Computed values

rev-vdW-DF2 predicts that Sr3Pb5O8 in Cm (remark: doubtful: the cell and its end members may not have kept one structure) has an energy of mixing from PbO and SrO in the Pbcm structure of 24.45 meV/atom.